Simulation summary

PBEsol ΔSCF on r2SCAN+rVV10 geometries gives a surface Ta atom (bonded to 5 N, and to Si of the adsorbate; 0.6 Å below the adsorbate-free surface's top heavy atom) beside intact adsorbed Si2Cl6 on clean cubic TaN(100) in a distorted geometry (coverage 0.65 per nm²) (remark: its lab check passed, but had no case like this; the thin slab distorts; the surface is metastable, as it has a lower form; partly dissociated, with a bond stretched by over 18%; the slab is probably too thin, so it may be 0.4 eV off) a ΔE_B(Ta 4f7/2) relative to the substrate line of -0.30 eV.